crystal; space group; theory; remark; ω_max(Γ) [cm⁻¹]
In4HfO8; C2/m, no. 12; DFT (PBEsol); without LO-TO splitting; 721
ordered Li0.5K0.5AlS2; I-4, no. 82; DFT (PBEsol); without LO-TO splitting; 445